First-principles data

I atom adsorbed on the mixed Al/Ni-terminated NiAl(110) surface with 7.5 I/nm² preadsorbed (periodic surface cell of 0.94 square nanometres) was studied in rev-vdW-DF2 (remark: the layer rearranges into a higher form than its reference, and a lower one may exist), where its shortest bond from adsorbate I to surface Ni equals 2.60 Å and its shortest bond from adsorbate I to surface Al equals 2.86 Å.